DFT results

orthorhombic ordered Sr$_{0.25}$Ca$_{0.75}$Se (Cmmm) | r2SCAN and r2SCAN+rVV10 | frequency of the highest polar LO mode: 262 1/cm
rhombohedral BiScSe$_{3}$ (R3m) | r2SCAN and r2SCAN+rVV10 | frequency of the highest polar LO mode: 279 1/cm
stillwellite-type PrGeBO$_{5}$ (P3$_{1}$) | DFT-r2SCAN | frequency of the highest polar LO mode: 1110 1/cm
AgSiF5 (C2/c, monoclinic) | DFT-r2SCAN | frequency of the highest polar LO mode: 891 1/cm
tetragonal SrMnSbF (P4/nmm) | PBEsol+U | frequency of the highest polar LO mode: 328 1/cm
rhombohedral PbZnF$_{6}$ (R$\bar{3}$) | DFT-r2SCAN | frequency of the highest polar LO mode: 561 1/cm
orthorhombic YMgInS$_{4}$ (Imma) | DFT-r2SCAN | frequency of the highest polar LO mode: 380 1/cm
triclinic As$_{2}$Te$_{2}$S (P$\bar{1}$) | r2SCAN and r2SCAN+rVV10 | frequency of the highest polar LO mode: 370 1/cm